[rev-vdW-DF2 on r2SCAN+rVV10 geometries] single Re atom on defective monolayer h-BN (free-standing, single N vacancy) (remark: the same calculation in r2SCAN+rVV10 missed its lab check): energy at the global minimum site vs. adatom on the pristine sheet = -5.38 eV, saddle-point energy for permeation through the sheet, relative to an adatom on the pristine sheet = -1.69 eV